First-principles data

formula & symmetry & experimental value & functional & result \\
\hline
NdHfN$_2$ & R$\bar{3}$m, no. 166 & - & PBE & density 10.38 g/cm³; energy above competing phases -63 meV/atom; states at Fermi level 0.25 per eV per atom \\
Ni$_8$O$_9$ & P$\bar{3}$1m, no. 162 & - & r2SCAN+U & density 6.36 g/cm³; states at Fermi level 0.226 per eV per atom \\
K11Nd2As3 & P-3m1 & - & r2SCAN & density 1.72 g/cm³; energy above competing phases 119 meV/atom; states at Fermi level 0.64 per eV per atom \\
CaCO$_3$ & P2$_1$3, no. 198 & CaCO3 (R-3c): cohesive energy 2849.3 kJ/mol (298 K, enthalpy of atomisation at 298.15 K); CaCO3 (calcite, R-3c): density 2.7106 g/cm³ (from X-ray cell) & PBE & density 2.58 g/cm³; energy above competing phases 55 meV/atom; cohesive energy 6.05 eV/atom \\
HfTaSe & P4/nmm, no. 129 & - & r2SCAN+rVV10 & density 12.21 g/cm³; energy above competing phases 44 meV/atom; cohesive energy 6.78 eV/atom; states at Fermi level 0.62 per eV per atom \\
TiFeCo4Ge2 & R-3m & - & r2SCAN & density 8.44 g/cm³; energy above competing phases 15 meV/atom; cohesive energy 4.84 eV/atom; states at Fermi level 0.21 per eV per atom \\
Y$_2$ThGeSe$_3$ & Cc, no. 9 & - & r2SCAN+rVV10 & density 7.11 g/cm³; energy above competing phases 97 meV/atom; cohesive energy 5.65 eV/atom \\
Cu3MnFeS4 & F-43m & - & r2SCAN & density 4.63 g/cm³; energy above competing phases 29 meV/atom; cohesive energy 4.02 eV/atom \\
RbLuBr4 & Cmc21 & - & PBE & density 4.15 g/cm³; energy above competing phases 16 meV/atom; cohesive energy 3.56 eV/atom \\
Mg4(CN2)N2 & R-3m & - & r2SCAN & density 2.69 g/cm³; energy above competing phases 89 meV/atom; cohesive energy 4.49 eV/atom \\
Hf$_3$CoCu$_2$Al$_3$ & P$\bar{6}$2m, no. 189 & - & r2SCAN & density 9.38 g/cm³; cohesive energy 5.19 eV/atom; states at Fermi level 0.58 per eV per atom \\
AgSiBO$_4$ & R$\bar{3}$m, no. 166 & - & r2SCAN+rVV10 & density 4.40 g/cm³; energy above competing phases 67 meV/atom; cohesive energy 5.89 eV/atom \\
RbNaFe$_2$O$_4$ & P2$_1$, no. 4 & - & PBE & density 3.67 g/cm³; cohesive energy 4.50 eV/atom \\
BaBe$_3$O$_4$ & P$\bar{6}$2c, no. 190 & - & r2SCAN & density 4.38 g/cm³; energy above competing phases -8 meV/atom; cohesive energy 6.03 eV/atom \\
Cs$_3$Bi$_2$Br$_9$ & Cm, no. 8 & Cs3Bi2Br9 (P-3m1): density 4.65 g/cm³ & r2SCAN+rVV10 & density 4.84 g/cm³; energy above competing phases 29 meV/atom; cohesive energy 2.88 eV/atom \\
VO$_2$ & P$\bar{6}$2c, no. 190 & VO2 (monoclinic, P21/c): density 4.65 g/cm³ (X-ray density) & r2SCAN+U & density 2.37 g/cm³; energy above competing phases 71 meV/atom \\